Formula	Space group	System	Functional	Result
Sc5Ru3	P63/mcm	(10-12) surface	r2SCAN meta-GGA	work function 3.49 eV
HgCdTe2	P-4m2	-	r2SCANh	mean atomic volume 35.1 Å³/atom